free-standing ZrO$_{2}$ slab (parent phase: non-polar orthorhombic Pbcn, orientation: (100), cation layers: 6), indexed on a 5.0 × 5.6 × 5.2 Å cell, bare | LDA on r2SCAN+rVV10 geometries (remark: not checked against measurements; the Pbcn crystal isn't quite a minimum; it may have no barrier to the lower form; only metastable) | specific surface energy (mean of both faces) 2.16 J m⁻² | relative energy with the bulk monoclinic (P21/c) phase set to zero 852.5 meV per cation | absolute vacuum-level difference between the two surfaces 0.04 eV